When NbMg4PN6 (Cm) is calculated with LAK (remark: doubtful), the average electron effective mass is 1.06 m_e.
When ZnCd4S3Se2 (Imm2) is calculated with DFT (LDA), the average electron effective mass is 0.09 m_e.
When Co4As2P2SeS3 (P1) is calculated with DFT-r2SCAN, the average electron effective mass is 3.38 m_e.
When AuPS2 (Pm) is calculated with r²SCAN+D4, the average electron effective mass is 0.35 m_e.
When Zn4SrS5 (C2/m) is calculated with HLE16, the average electron effective mass is 0.46 m_e.
When Zn2CdSe2Te (P3m1) is calculated with DFT-HSE06, the average electron effective mass is 0.11 m_e.
We ran BEEF-vdW on Pb3GeS4 (R-3m) (remark: doubtful) and found that its average electron effective mass is 0.17 m_e.
We ran r²SCAN+D3(BJ)-ATM on AlAgSO5 (C2/c) and found that its average electron effective mass is 0.46 m_e.